Simulation summary

- shorted parallel-plate capacitor made of (0001)-oriented WZ Al0.67Sc0.33N and (111)-oriented, titanium-terminated TiN electrodes, 8 cation planes thick, ordered alloy with zigzag chains of the rarer cation, rock-salt TiN strained to fit the film, single domain, with In in place of all the outermost cations at its top interface, polarized toward the top interface: PBEsol on r2SCAN+rVV10 geometries (remark: the same calculation in HSE06 missed its lab check; the electrode is strained by up to 5.6%; an interface reacted) electron SBH at the interface on the tail side of the polarization vector 0.33 eV, electron barrier height for polarization directed toward the interface 0.86 eV, hole barrier height for polarization directed away from the interface 2.40 eV, hole Schottky barrier height with polarization pointing toward the interface 1.87 eV
- shorted parallel-plate capacitor made of (0001)-oriented WZ ZnO and (101)-oriented, oxygen-terminated IrO2 electrodes, 8 cation planes thick, rutile IrO2 strained to fit the film, abrupt single-domain model: HSE06 band edges on the r2SCAN+rVV10 line-up (remark: this method missed its lab check; sensitive to spin; a band edge is near the Fermi level in r2SCAN+rVV10, so carriers may spill into the film) electron SBH at the interface on the tail side of the polarization vector 1.19 eV, electron barrier height for polarization directed toward the interface 0.44 eV, hole barrier height for polarization directed away from the interface 1.37 eV, hole Schottky barrier height with polarization pointing toward the interface 2.12 eV
- zero-bias junction of FE Hf0.5Zr0.5O2(001) (Pca2_1) with N-terminated TiN(111) on both sides, thickness 8 cation planes, ordered alloy, NaCl-type TiN strained to the film, abrupt single-domain model, cubic fluorite as the polarization reference, top interface with 1/2 additional O per outermost cation, polarization down (away from the top): PBEsol with a finer k-mesh on r2SCAN+rVV10 geometries (remark: the same calculation in HSE06 missed its lab check; an electrode reconstructed) electron SBH at the interface on the tail side of the polarization vector 2.82 eV, electron barrier height for polarization directed toward the interface 4.01 eV, hole barrier height for polarization directed away from the interface 1.26 eV, hole Schottky barrier height with polarization pointing toward the interface 0.08 eV
- a shorted capacitor of polar (Pca21) ZrO2 (111) between Co(0001) electrodes, 6 cation planes thick, hcp Co strained to fit the film, abrupt single-domain model, polarization counted from cubic fluorite: LDA on r2SCAN+rVV10 geometries (remark: the same calculation in HSE06 missed its lab check; an electrode reconstructed) electron SBH at the interface on the tail side of the polarization vector 1.19 eV, electron barrier height for polarization directed toward the interface 1.20 eV, hole barrier height for polarization directed away from the interface 2.58 eV, hole Schottky barrier height with polarization pointing toward the interface 2.56 eV
- zero-bias junction of FE HfO2(001) (Pca2_1) with Ti-terminated TiN(111) on both sides, 8 cation planes thick, rock-salt TiN strained to fit the film, abrupt single-domain model, polarization counted from cubic fluorite, with 1/2 F added for each outermost cation at its top interface, polarized away from the top interface: LDA on r2SCAN+rVV10 geometries (remark: the same calculation in HSE06 missed its lab check) electron SBH at the interface on the tail side of the polarization vector 1.08 eV, electron barrier height for polarization directed toward the interface 1.04 eV, hole barrier height for polarization directed away from the interface 3.22 eV, hole Schottky barrier height with polarization pointing toward the interface 3.26 eV
- short-circuited Mo(110)/Hf0.5Zr0.5O2(001)/Mo(110) capacitor with a polar Pca2_1 film, abrupt single-domain model, ordered alloy of 8 cation layers, bcc Mo coherently strained to the film, cubic fluorite as the polarization reference, full Sc substitution of the terminal cations and 1/2 O vacancies per terminal cation at the top interface, polarized downward: r2SCAN+rVV10 (remark: the same calculation in HSE06 missed its lab check) electron SBH at the interface on the tail side of the polarization vector 2.54 eV, electron barrier height for polarization directed toward the interface 1.50 eV, hole barrier height for polarization directed away from the interface 2.04 eV, hole Schottky barrier height with polarization pointing toward the interface 3.08 eV
- short-circuited W(110)/Hf0.5Zr0.5O2(001)/W(110) capacitor with a polar Pca2_1 film, 8 cation layers thick, ordered alloy under +2% biaxial strain, bcc W strained to match the film, abrupt interfaces, single domain, polarization relative to cubic fluorite: RPBE on r2SCAN+rVV10 geometries (remark: the same calculation in HSE06 missed its lab check) electron barrier height for polarization directed toward the interface 1.84 eV
- short-circuited W(110)/ZrO2(001)/W(110) capacitor with a polar Pca2_1 film, 8 cation planes thick, bcc W strained to fit the film, abrupt single-domain model, polarization counted from cubic fluorite, with 1/2 O added for each outermost cation at its top interface, polarized toward the top interface: LDA on r2SCAN+rVV10 geometries (remark: the same calculation in HSE06 missed its lab check) electron SBH at the interface on the tail side of the polarization vector 1.24 eV, electron barrier height for polarization directed toward the interface 1.00 eV, hole barrier height for polarization directed away from the interface 2.58 eV, hole Schottky barrier height with polarization pointing toward the interface 2.82 eV
- shorted capacitor of tetragonal (P42/nmc) Hf0.5Zr0.5O2 (100) between RuAl(110) electrodes, 8 cation planes thick, ordered alloy, clamped to the polar phase's lattice, pseudocubic indices, fourfold axis in the plane along the polar phase's long axis, CsCl-type RuAl strained to fit the film, abrupt single-domain model: r2SCAN+rVV10 (remark: the same calculation in HSE06 missed its lab check) conduction band offset from the electrode Fermi level, mean of both interfaces 1.30 eV, (Φp,top + Φp,bottom)/2 3.55 eV
- polar Pca2_1 Hf0.5Zr0.5O2(001) slab between two ZrN(110) electrodes held at the same potential, thickness: 8 cation planes, alloy: ordered, electrodes: ZrN (B1) strained to the film, model: abrupt single-domain, P reference: cubic fluorite: TASK on r2SCAN+rVV10 geometries (remark: the same calculation in HSE06 missed its lab check; the electrode is strained by up to 6.4%; an electrode reconstructed) electron SBH at the interface on the tail side of the polarization vector 1.21 eV, electron barrier height for polarization directed toward the interface 0.93 eV, hole barrier height for polarization directed away from the interface 4.13 eV, hole Schottky barrier height with polarization pointing toward the interface 4.41 eV
- Ru(0001)/w-Al0.67Sc0.33N(0001)/Ru(0001) junction in short circuit, 8 cation planes thick, ordered alloy with zigzag chains of the rarer cation, hcp Ru strained to fit the film, abrupt single-domain model, with 2/3 N added for each outermost cation at its top interface, polarized toward the top interface: PBEsol on r2SCAN+rVV10 geometries (remark: the same calculation in HSE06 missed its lab check) electron SBH at the interface on the tail side of the polarization vector 1.13 eV, electron barrier height for polarization directed toward the interface 1.79 eV, hole barrier height for polarization directed away from the interface 1.71 eV, hole Schottky barrier height with polarization pointing toward the interface 1.06 eV
- shorted parallel-plate capacitor made of (0001)-oriented WZ AlN and (111)-oriented, titanium-terminated TiN electrodes, 8 cation planes thick, rock-salt TiN strained to fit the film, abrupt single-domain model, with 1/3 N removed for each outermost cation at its top interface, polarized toward the top interface: spin-polarized r2SCAN+rVV10 on geometries relaxed without spin (remark: the same calculation in HSE06 missed its lab check; sensitive to spin) electron SBH at the interface on the tail side of the polarization vector 2.29 eV, electron barrier height for polarization directed toward the interface 1.91 eV, hole barrier height for polarization directed away from the interface 2.64 eV, hole Schottky barrier height with polarization pointing toward the interface 3.02 eV
- metal-ferroelectric-metal stack of (001)-oriented P4mm PbZr0.5Ti0.5O3 and Ir(001) electrodes at zero bias, 17 cation planes thick, ending in PbO, ordered alloy, fcc Ir strained to fit the film, abrupt single-domain model: HSE06 band edges on the r2SCAN+rVV10 line-up (remark: this method missed its lab check) electron SBH at the interface on the tail side of the polarization vector 1.67 eV, electron barrier height for polarization directed toward the interface 1.78 eV, hole barrier height for polarization directed away from the interface 1.86 eV, hole Schottky barrier height with polarization pointing toward the interface 1.75 eV
- zero-bias junction of FE Hf0.5Zr0.5O2(001) (Pca2_1) with Ta-terminated TaN(111) on both sides, 8 cation planes thick, ordered alloy, rock-salt TaN strained to fit the film, abrupt single-domain model, polarization counted from cubic fluorite, with 1 O removed for each outermost cation at its top interface, polarized toward the top interface: PBEsol on r2SCAN+rVV10 geometries (remark: the same calculation in HSE06 missed its lab check; an electrode reconstructed) electron SBH at the interface on the tail side of the polarization vector 0.76 eV, electron barrier height for polarization directed toward the interface 0.43 eV, hole barrier height for polarization directed away from the interface 3.26 eV, hole Schottky barrier height with polarization pointing toward the interface 3.59 eV
- a shorted capacitor of polar (Pca21) ZrO2 (111) between Ru(0001) electrodes, 6 cation planes thick, hcp Ru strained to fit the film, abrupt single-domain model, polarization counted from cubic fluorite, with 1 O removed for each outermost cation at its top interface, polarized away from the top interface: TASK on r2SCAN+rVV10 geometries (remark: the same calculation in HSE06 missed its lab check) electron SBH at the interface on the tail side of the polarization vector 1.70 eV, electron barrier height for polarization directed toward the interface 2.15 eV, hole barrier height for polarization directed away from the interface 3.38 eV, hole Schottky barrier height with polarization pointing toward the interface 2.92 eV
- a shorted capacitor of wurtzite Al0.75Y0.25N (0001) between Mo(110) electrodes, 8 cation planes thick, ordered alloy with zigzag chains of the rarer cation, bcc Mo strained to fit the film, single domain: PBEsol with a finer k-mesh on r2SCAN+rVV10 geometries (remark: the same calculation in HSE06 missed its lab check; the electrode is strained by up to 5.1%; an interface reacted) electron SBH at the interface on the tail side of the polarization vector 0.58 eV, electron barrier height for polarization directed toward the interface 1.26 eV, hole barrier height for polarization directed away from the interface 2.15 eV, hole Schottky barrier height with polarization pointing toward the interface 1.48 eV
- shorted ferroelectric capacitor with P4mm KNbO3(001) meeting the terminal Ir plane of IrAl(001) at both interfaces, 16 cation planes thick, ending in NbO2 below and KO above, CsCl-type IrAl strained to fit the film, abrupt single-domain model, polarized toward the top interface, reached by spontaneous reversal from the opposite polarity: spin-polarized r2SCAN+rVV10 on geometries relaxed without spin (remark: the same calculation in HSE06 missed its lab check; the electrode is strained by up to 6.1%; sensitive to the k-mesh; carriers spilled into the film in r2SCAN+rVV10, so barriers and fields reflect a pinned band edge, not the interface) electron SBH at the interface on the tail side of the polarization vector 0.12 eV, electron barrier height for polarization directed toward the interface -0.28 eV, hole barrier height for polarization directed away from the interface 1.86 eV, hole Schottky barrier height with polarization pointing toward the interface 2.26 eV
- shorted parallel-plate capacitor made of (0001)-oriented WZ Al0.86Sc0.14N and (111)-oriented, nitrogen-terminated NbN electrodes, single-domain film 8 cation planes thick, less abundant cation ordered in zigzag chains, NbN in the rock-salt structure strained to match the film: r2SCAN+rVV10 (remark: the same calculation in HSE06 missed its lab check; an electrode reconstructed; an interface reacted) electron SBH at the interface on the tail side of the polarization vector 3.09 eV, electron barrier height for polarization directed toward the interface 2.51 eV, hole barrier height for polarization directed away from the interface 0.55 eV, hole Schottky barrier height with polarization pointing toward the interface 1.13 eV
- a shorted capacitor of wurtzite Al0.67Sc0.33N (0001) between Mo(110) electrodes, 8 cation planes thick, ordered alloy with zigzag chains of the rarer cation, bcc Mo strained to fit the film, single domain, with Y in place of all the outermost cations at its top interface, polarized toward the top interface: RPBE on r2SCAN+rVV10 geometries (remark: the same calculation in HSE06 missed its lab check; an interface reacted) electron SBH at the interface on the tail side of the polarization vector 0.90 eV, electron barrier height for polarization directed toward the interface 1.53 eV, hole barrier height for polarization directed away from the interface 2.13 eV, hole Schottky barrier height with polarization pointing toward the interface 1.50 eV
- MFM capacitor at 0 V (ferroelectric: Pca21 ZrO2 (111), both electrodes: Cr (111)), 6-cation-layer film, bcc-Cr strained to the film lattice, abrupt monodomain model, polarization referenced to the cubic fluorite phase: PBEsol on r2SCAN+rVV10 geometries (remark: the same calculation in HSE06 missed its lab check; the electrode is strained by up to 6.5%; an electrode reconstructed; sensitive to spin) electron SBH at the interface on the tail side of the polarization vector 0.78 eV, electron barrier height for polarization directed toward the interface 1.11 eV, hole barrier height for polarization directed away from the interface 3.05 eV, hole Schottky barrier height with polarization pointing toward the interface 2.72 eV
- zero-bias junction of FE Hf0.5Zr0.5O2(001) (Pca2_1) with O-terminated IrO2(100) on both sides, 8 cation planes thick, ordered alloy, rutile IrO2 strained to fit the film, abrupt single-domain model, polarization counted from cubic fluorite, with 1/2 O added for each outermost cation at its top interface, polarized toward the top interface, reached by spontaneous reversal from the opposite polarity: HSE06 band edges on the r2SCAN+rVV10 line-up (remark: this method missed its lab check) electron SBH at the interface on the tail side of the polarization vector 4.14 eV, electron barrier height for polarization directed toward the interface 3.12 eV, hole barrier height for polarization directed away from the interface 1.62 eV, hole Schottky barrier height with polarization pointing toward the interface 2.64 eV